Cd4MgSe2Te3 [#8]
functional: PBEsol
hole effective mass (harmonic mean over directions): 0.198 m_e
G_Hill: 14.08 GPa
E_VRH: 38.17 GPa
Poisson's ratio (Hill): 0.355
longitudinal acoustic velocity (polycrystalline average): 3.415 km/s

ReTa2S5Se [#8], two-dimensional crystal, 1 layer
functional: r²SCAN+rVV10
remark: doubtful: it includes the strain energy of another functional's geometry
ΔEf: -1.02 eV per atom

Zr8C5N3 [#166], Cl_N, 1 in 6
functional: HSE06
remark: doubtful: it includes the strain energy of another functional's geometry
energy of substitution: 3.28 eV

RuMo2TiN4 [#164], C_N (next to 3 Mo and 3 Ti), 1 in 16
functional: PBEsol
remark: doubtful: the cells may differ in a second way, such as a distortion that only some of them made, so their differences needn't come from the stated change
density of states within about 0.4 eV of the Fermi energy: 0.606 states/eV per atom

PtRuTa2 [#139]
functional: MACE-MPA-0 (machine-learned potential)
elastic stiffness coefficient c44: 92.20 GPa
Poisson's ratio (Hill): 0.351

BeMgSe2 [#156]
functional: PBE0@PBE
theoretical Eg (direct): 4.351 eV

(010)-oriented RuMo2Nb3 surface [#65], 13.5 Å film
functional: PET-OMat-S (machine-learned potential)
E_surf: 2.42 J/m^2

CdPbSeTe [#1], neutral Te_Cd (site 2 of 3), 36-atom cell, from the pure elements
functional: HSE06
remark: doubtful: it includes the strain energy of another functional's geometry
E_form: 1.87 eV

SiO2 [#36], N_O (site 2 of 5), 1 in 16
functional: LDA
total spin magnetic moment of the cell: 1 μB
highest spin moment of any atom: 0.524 μB

Hf4S2Se5Te [#156]
functional: rVV10
density of states within about 0.4 eV of the Fermi energy: 0.173 states/eV per atom

(100)-oriented orthorhombic GaLuO3 surface, 8.3 Å film
functional: HISS
electron affinity: 2.95 eV

pyrite-type GeN2 [#205]
functional: HSE06
theoretical Eg (direct): 4.504 eV

KCN [#9]
functional: optB86b-vdW
theoretical Eg (direct): 5.519 eV

Pd6Ga6AlCd2 [R-3]
functional: r²SCAN
ΔE_mix vs. P-3m1 Pd2Ga2Al and P-3m1 Pd2Ga2Cd: -2.325 meV atom⁻¹

NbTi4CN4 [#160], neutral v_Ti (site 3 of 4), 40-atom cell
functional: HSE06
density of states within about 0.4 eV of the Fermi energy: 0.284 states/eV per atom

ZrVSb [I4/mmm], (100) surface, 8.0 Å film
functional: BLYP
workfunction: 3.46 eV